Simulation summary

Q: What does HSE06 hybrid DFT give for Li2La4AgAuO4Se4 in No. 121?
A: The computed band-gap energy is 2.52 eV.

Q: What does optB88-vdW give for the (100) surface of CuGaAl in No. 129 (22.4 Å thick film) (remark: doubtful: it includes the strain energy of another functional's geometry)?
A: The E_surf is 1.16 J m-2.

Task: estimate the GGA-PBEsol result for the (110) surface of Ir2CoGe4 in No. 12 (9.8 Å thick film).
Answer: near-Fermi-level density of states (DOS, window half-width ≈ 0.2 eV) 0.622 states/eV per atom

Q: What does r2SCAN+SOC give for Cd2YAg in No. 44?
A: The near-Fermi-level density of states (DOS, window half-width ≈ 0.4 eV) is 0.400 states/eV per atom.

Task: estimate the HSEsol result for the (100) surface of MgCdSSe in Pmn21 (4.2 Å film).
Answer: E_vac − E_CBM 3.24 eV

Q: What does r2SCAN meta-GGA give for the (110) surface of Rb2AcOsO6 in No. 225 (9.2 Å thick film)?
A: The near-Fermi-level density of states (DOS, window half-width ≈ 0.2 eV) is 0.479 states/eV per atom.

Q: What does DFT-LDA give for the (10-10) surface of AgCuNiSn in No. 166 (6.3 Å thick film) (remark: doubtful: it includes the strain energy of another functional's geometry)?
A: The E_surf is 1.70 J m-2.

Task: estimate the N12 result for the (100) surface of Ti2Co3Al in Cmmm (8.2 Å film).
Answer: near-Fermi-level density of states (DOS, window half-width ≈ 0.2 eV) 0.799 states/eV per atom and maximum local spin moment 0.001 Bohr magnetons

Q: What does r2SCAN meta-GGA give for a Ni atom occupying a Co lattice site (11-fold site) in CaCo6As4 in No. 187 (1 out of 18)?
A: The lattice constant a is 6.771 Å, the c lattice constant is 3.611 Å, the mean distance between the dopant and its 11 nearest neighbours is 2.590 Å and the atomic volume change ΔΩ/Ω0 is 0.254 %.

Task: estimate the r2SCAN+SOC result for the (11-20) surface of Mg2Y3In in No. 164 (10.6 Å thick film).
Answer: E_surf 1.07 J m-2

Task: estimate the PET-MAD-S 1.6+D3(BJ) (machine-learned potential) result for InSbSe in No. 6.
Answer: volume 33.0 Å³/atom

Q: What does r2SCAN meta-GGA give for the (001) surface of ScSeS in No. 12 (5.0 Å thick film)?
A: The E_vac − E_CBM is 3.96 eV.

Task: estimate the r2SCAN meta-GGA result for the (010) surface of HfNbTi2C4 in No. 8 (4.7 Å thick film).
Answer: near-Fermi-level density of states (DOS, window half-width ≈ 0.2 eV) 0.425 states/eV per atom

Q: What does HSE06 hybrid DFT give for a neutral O vacancy (site 3 of 3) in CaSnAs2O8 in C2/m (48-atom cell)?
A: The average outward displacement of the defect's nearest neighbors is -0.419 Å and the maximum atomic displacement in the host lattice is 0.756 Å.

Task: estimate the r2SCAN+SOC result for the (010) surface of WSi2C3 in No. 44 (19.1 Å thick film) (remark: doubtful: it includes the strain energy of another functional's geometry).
Answer: E_surf 1.44 J m-2

Q: What does SOGGA give for the (11-20) surface of Sc4Ag2ZnGa in R-3m (7.1 Å film)?
A: The work function φ is 3.84 eV.

Q: What does HSE06 hybrid DFT give for the (100) surface of Cd2OSe in No. 36 (9.3 Å thick film)?
A: The computed lowest direct bandgap is 1.557 eV.

Q: What does PET-MAD-S 1.6 (machine-learned potential) give for ScSnTe in No. 129?
A: The shear modulus (VRH average) is 38.53 GPa, the VRH Young's modulus is 95.90 GPa, the elastic stiffness coefficient c11 is 117.2 GPa, the elastic stiffness coefficient c12 is 46.10 GPa, the elastic stiffness coefficient c13 is 32.99 GPa and the elastic stiffness coefficient c33 is 106.4 GPa.

Task: estimate the SOGGA11 result for a Co atom occupying a Ni lattice site (site 1 of 4) in Mn2Fe5Ni7 in No. 123 (Co doping level: 7.14%).
Answer: near-Fermi-level density of states (DOS, window half-width ≈ 0.4 eV) 1.222 states/eV per atom, spin polarisation of the electronic states near the Fermi level -4.73 %, total magnetization of the cell 31.39 Bohr magnetons and maximum local spin moment 2.383 Bohr magnetons

Task: estimate the r2SCAN meta-GGA result for a neutral Ti vacancy (site 1 of 3) in Ti7VC4 in R3m (24-atom cell).
Answer: near-Fermi-level density of states (DOS, window half-width ≈ 0.4 eV) 0.606 states/eV per atom

Task: estimate the HISS result for BeCd3SeTe3 in No. 8.
Answer: K0 48 GPa

Task: estimate the MS0 result for Mo3AsP2 in R32.
Answer: near-Fermi-level density of states (DOS, window half-width ≈ 0.4 eV) 0.392 states/eV per atom and mixing energy relative to MoP and MoAs in the P-6m2 structure 15.83 meV/atom

Q: What does GGA-PBEsol give for FrLiAg2S2 in C2/m?
A: The photon energy at which the absorption coefficient reaches 10 μm⁻¹ is 2.569 eV, the R at 589 nm is 18.81 %, the index of refraction at 589 nm is 2.532, the extinction coefficient k at 589 nm is 0.019, the index of refraction at 193 nm is 1.545 and the extinction coefficient k at 193 nm is 0.820.

Task: estimate the r2SCAN+SOC result for a Bi atom occupying a Mo lattice site (site 1 of 3) in Ti5Mo3N4 in No. 25 (1 out of 6) (remark: doubtful: it includes the strain energy of another functional's geometry).
Answer: substitutional energy 3.98 eV